Simulation summary

We ran SevenNet-0 (machine-learned potential) on La2Si2O7 (space group P43212) and found that its enthalpy of formation is -3.22 eV/atom.